First-principles data

When an Ir atom dissolved interstitially in amorphous CaMgSi2O6 (charge: +1, configurational average over supercells) is calculated with HSE06 on r²SCAN geometries (remark: not checked against measurements; a learned potential made the glass), the barrier to diffuse 10 Å from its lowest-energy site is 3.12 eV.
When a Ga atom (neighbours O at 1.83, 1.83, 1.86 and 1.88 Å; nearest metal Ga at 3.14 Å; 4.22 Å from the defect) at an O vacancy (charge +1; the missing O was bonded to 3 Ga; nearest metals Ga at 1.9 Å, Ga at 2.1 Å, Ga at 2.9 Å, Ga at 3.0 Å and Zn at 3.5 Å) in amorphous Ga-Zn oxide (Ga:Zn = 5:1) is calculated with DFT (r2SCAN) (remark: a learned potential made the glass; this form is never the stable one in HSE06), the s-like net spin within the atom's PAW radius is 0.003 electrons, the atomic p spin population (PAW sphere) is 0.003 electrons and the nd↑ − nd↓ in the atom's PAW sphere is 0.000 electrons.
We ran DFT (r2SCAN) on Hf at the Σ7 (321)[-111] symmetric tilt grain boundary in bcc Mo (substituting for Mo 2.0 Å from the boundary plane, one solute atom per 0.93 nm²) (remark: this method missed its lab check) and found that its solute segregation energy, referenced to a substitutional site in bulk Mo (negative values favour segregation) is 0.11 eV.
When an In atom (bonded to 1 H at 1.92 Å and 5 O at 2.06 to 2.40 Å; bonded to the added H; 6.3 Å into the amorphous InGaZnO4 from the interface) at an O vacancy with added 2 H (charge +2; 6.8 Å into the amorphous InGaZnO4 from the interface) in a stack of non-crystalline Al2O3 layer over a non-crystalline InGaZnO4 underlayer is calculated with PBEsol ΔSCF on HSE06 geometries (remark: atoms' shifts narrowly missed their lab check; one small model of the interface; includes a wider rearrangement of the stack; atoms move off their sites), the In 3d chemical shift relative to the same atom in the absence of the defect is 0.71 eV, the In 3d ΔBE, initial-state part (with defect minus without, same atom) is 0.82 eV and the final-state term of ΔEB(In 3d) relative to the same atom in the defect-free model is -0.11 eV.
When the elementary step NH3* + O* → NH2* + OH* on Al/Ru-terminated RuAl(110) is calculated with harmonic transition-state theory on optB88-vdW//rev-vdW-DF2 (remark: the same calculation in rev-vdW-DF2 missed its lab check on barriers; the barrier may be too low, as DFT didn't follow the whole path), the log10 of the forward rate constant in s⁻¹ at 200 °C, per site at unit coverages is 1.0, the log10 of the forward rate constant in s⁻¹ at 300 °C, per site at unit coverages is 2.9, the log10 of the forward rate constant in s⁻¹ at 400 °C, per site at unit coverages is 4.2 and the log₁₀(k_−1/s⁻¹), reverse step, per site with θ = 1 for each reacting adsorbate, T = 300 °C is 6.8.
We ran DFT (LDA) on wurtzite Zn0.67Mg0.33O with S on 8.33% of the anion sites (stress-free, one quasi-random Zn32Mg16O44S4 cell, single domain) (remark: the same calculation in r2SCAN+rVV10 missed its lab check) and found that its 33 component of the piezoelectric strain tensor d is 13.8 pm/V, its 31 component of the piezoelectric strain tensor d is -6.5 pm/V, its 15 component of the piezoelectric strain tensor d is -11.8 pm/V and its d33,f piezo coefficient of a clamped thin film (c-axis direction) is 6.95 pm/V.
We ran r²SCAN with half a core hole on an O atom (neighbours Ga at 1.88 Å (which has 4 O), Zn at 1.96 Å (4 O), In at 2.09 Å (4 O)) in amorphous In-Ga-Zn-O (In:Ga:Zn = 2:1:1) (quenched structure 5, no defects, broadening of 1 eV, energy axis shifted so the ZnO peak matches experiment) (remark: not checked against measurements; a learned potential made the glass) and found that its oxygen K-edge photoabsorption cross section at peak 1 of 3 is 0.67 Mb, its absolute height of the 2nd of 3 peaks in the oxygen K-edge absorption spectrum is 1.12 Mb and its peak absorption cross section σ_peak at the oxygen K edge (3rd peak out of 3) is 0.95 Mb.
When polar orthorhombic (Pca21) Hf0.5Zr0.5O2 with Sr on 6.25% of the cation sites and Nb on 12.5% of the cation sites (relaxed lattice parameters and positions (zero stress), one Hf13Zr13Nb4Sr2O64 SQS, no configurational averaging) is calculated with r²SCAN+rVV10 (remark: not checked against measurements), the lattice parameter a is 5.267 Å, the b is 5.052 Å and the c is 5.106 Å.
When Cl-adsorbed Pd(100) (θ = 19.8 Cl/nm², initially adsorbate-free surface) (A = 1.21 nm² per surface cell) is calculated with r²SCAN+rVV10 (remark: a rebuilt layer, which a real surface needn't reach; its electronic state is in doubt; r2SCAN+rVV10's magnetism here may be an artefact), the Bader charge before modification (mean), lifted surface Pd bonded to 4 added Cl is -0.03 e, the mean Bader charge after the modification, lifted surface Pd bonded to 4 Cl of the added atoms is 0.68 e, the mean Pd–Pd back-bond length before modification (intact bonds, lifted surface Pd bonded to 4 added Cl) is 2.750 Å and the Pd–Pd distance following modification, averaged over the intact back bonds of a lifted surface Pd carrying 4 added Cl is 3.369 Å.
We ran r²SCAN + T-matrix and Boltzmann transport on a Ba dopant on an In site (Ba(In)) in ZB indium monophosphide (charge -1, defect conc. 1E20 cm-3, w/o free-carrier scattering) (remark: this method missed its lab check on dopants that give free carriers; the defect's scattering is probably a little low; rough, as an atom is too loosely held to be harmonic; its structure depends on the supercell's size) and found that its LTC at room temperature with the defect modelled solely by changes in interatomic force constants is 18.3 W/(m·K).
When trivalent Si center back-bonded to two Si atoms and one O atom near the Si(001)/HfSiO4 interface (0.7 Å into the Si from interface 1, the upper (001) face of Si against HfSiO4, total charge 0, reaction: Si-H + HCl → Si-Cl + H2) is calculated with r²SCAN+rVV10 (remark: one path at one site in one model; the products have a lower arrangement; not checked against measurements), the barrier height for the reverse reaction is 1.50 eV and the energy of the final state relative to the initial state is -0.79 eV.
We ran TASK on r²SCAN geometries on Sb-site-doped InSb (F-43m) with 4.5×10²⁰ Ge atoms per cm³ (3.12% of that sublattice) (regular array of uncharged dopant atoms, r2SCAN+rVV10-optimized cell of the undoped host, spin-orbit effects omitted) (remark: not checked against measurements) and found that its Fermi energy measured down from the top of the valence band in the dopant-free host with as many holes and a uniform neutralizing background is 0.210 eV.
When an H atom (neighbours Ga at 1.54 Å (which has 3 O), Ga at 2.15 Å (5 O); nearest O at 2.35 and 2.38 Å) at interstitial H (charge -1; as H on metal; nearest metals Ga at 1.5 Å, Ga at 2.2 Å, Ga at 2.7 Å, Ga at 2.8 Å and Ga at 2.9 Å) in amorphous Ga2O3 (a-Ga2O3) is calculated with HSE06 on r²SCAN geometries (remark: such values missed their lab check, which had only other elements; a learned potential made the glass; usually not the lowest form at this charge), the ²H quadrupole coupling constant C_Q is 0.085 MHz and the EFG asymmetry parameter η is 0.12.
We ran HSE06 on r²SCAN geometries on a Ga atom (bonded to 5 O; 3.99 Å from the defect) at an O vacancy with one H 2.3 Å away (charge -1; as H on metal; the missing O was bonded to 2 In and 1 Ga; the metals nearest to the vacant site are Ga at 1.4 Å, In at 1.8 Å, In at 2.2 Å, Ga at 3.3 Å and Zn at 3.5 Å) in amorphous InGaZnO4 cooled from the melt at 3 K/ps (remark: such values missed their lab check; a learned potential made the glass; metals trap two of the electrons, and in HSE06 such forms are almost never as stable as charge +1) and found that its ⁷¹Ga quadrupolar coupling constant C_Q is -10.8 MHz.
When a Sb–Au defect pair (Sb(Si)–Au(Si)) in diamond cubic elemental silicon (charge -1, spin 1/2, about Cs symmetry, nucleus: Au with 3 Si at 2.35 to 2.37 Å and 1 Sb at 2.64 Å, part of the defect and with the most spin) is calculated with r²SCAN on HSE06 geometries, the Voronoi atomic spin population ρ is 0.184 electrons.
We ran LAK on r²SCAN geometries on a Ga atom (neighbours O at 1.84, 1.85 and 1.86 Å; H at 1.67 Å; nearest metal Zn at 2.94 Å; 1.67 Å from the defect) at an O vacancy holding one H (charge +1; as H on metal; the missing O was bonded to 3 Ga; nearest metals Ga at 1.7 Å, Ga at 1.9 Å, Ga at 2.4 Å, Ga at 3.6 Å and Ga at 3.8 Å) in amorphous In-Ga-Zn-O (In:Ga:Zn = 1:4:1) (remark: such values missed their lab check; a learned potential made the glass) and found that its ⁷¹Ga quadrupolar coupling constant C_Q is 28.3 MHz and its EFG asymmetry parameter η is 0.34.
We ran HSE06+D3(BJ) on (V_S + Cl) near the interface of monolayer WS2 with an overlying amorphous HfO2 film (at a depth of 1.5 Å in single-layer WS2 from interface 1) (remark: one site in one model; not checked against measurements) and found that its passivation ΔE referenced to molecular Cl2, midgap Fermi level of single-layer WS2, negative if exothermic is -2.64 eV and its passivation reaction energy (negative if exothermic) from HCl, releasing 1/2 H2 (Fermi level at mid-gap of monolayer WS2) is -1.66 eV.
We ran DD-PBE0 on HSE06 geometries on N on O's site next to N on O's site in cubic Y2O3 (Ia-3) (charge +3, spin 1/2, about C1 symmetry, nucleus: O with 4 Y at 2.28 to 2.31 Å, 3.66 Å from the atom with the most spin) and found that its isotropic ¹⁷O HFCC is -3.86 MHz, its anisotropic ¹⁷O hyperfine coupling constant b (A∥ = a + 2b) is -2.42 MHz, its ¹⁷O quadrupolar coupling constant CQ is 0.91 MHz and its Voronoi atomic spin population ρ is 0.014 electrons.
When InP (F-43m) with Hg on 6.25% of the In sites (1.2×10²¹ cm⁻³) (periodic array of neutral dopants, at the undoped r2SCAN+rVV10 lattice, no spin-orbit coupling) is calculated with TASK on r²SCAN geometries (remark: not checked against measurements), the Fermi level position below the valence band maximum is 0.249 eV and the Fermi level position below the conduction band minimum is 1.912 eV.
When an O atom (bonded to 2 Ga at 1.84 to 1.87 Å) in amorphous In-Ga-Zn-O (In:Ga:Zn = 2:3:1) (quenched, defect-free, sample ID 5) is calculated with r²SCAN with semicore states (remark: such values missed their lab check; a learned potential made the glass), the C_Q(¹⁷O) is 5.32 MHz.
We ran LAK on r²SCAN geometries on a Ga atom (bonded to 5 O; 3.77 Å from the defect) at interstitial H (charge -1; as a hydroxyl; nearest metals Zn at 2.5 Å, Zn at 2.5 Å, In at 2.7 Å, Ga at 2.7 Å and Zn at 3.2 Å) in amorphous In-Ga-Zn-O (In:Ga:Zn = 2:1:3) (remark: such values missed their lab check; a learned potential made the glass; it may ionize in a larger cell; metals trap two of the electrons, and in HSE06 such forms are almost never as stable as charge +1) and found that its ⁷¹Ga quadrupolar coupling constant C_Q is 6.6 MHz.
When an O atom (bonded to 2 Ga and 1 Zn; 3.64 Å from the defect) at interstitial H (charge -1; as H on metal; nearest metals Zn at 1.6 Å, Zn at 1.7 Å, Ga at 3.3 Å, Zn at 3.4 Å and Zn at 3.5 Å) in amorphous GaZnO_x (Ga/Zn = 1/5) is calculated with HSE06 on r²SCAN geometries (remark: such values missed their lab check; a learned potential made the glass; usually not the lowest form at this charge; includes a lasting rearrangement of the glass; the sign means little, as η is near 1), the C_Q(¹⁷O) is -5.50 MHz.
We ran DD-r²SCAN on Si on As's site next to Si on As's site in zinc-blende GaAs (F-43m) (in its lowest form at each charge) (remark: the pair may not be bound) and found that its minimum eigenvalue of the elastic dipole tensor P(q = -2), electron chemical potential at the VBM (positive for a defect that expands the host) is -0.3 eV, its middle of the three eigenvalues of the elastic dipole P, charge state q = -2, Fermi level pinned at the VBM, P > 0 for expansion is -0.2 eV and its largest principal value of the elastic dipole tensor in charge state -2 with the Fermi level at the VBM (positive for lattice expansion) is -0.2 eV.
When the V_B–O complex in hafnium diboride (#191) (O adjacent to 1 B) is calculated with DFT (r2SCAN), the smallest ħω of the three localized O modes in a rigid host lattice is 39 meV, the O LVM energy (middle of 3 modes, fixed host) is 52 meV and the energy of the highest of the three local vibrational modes of O in a frozen host lattice is 95 meV.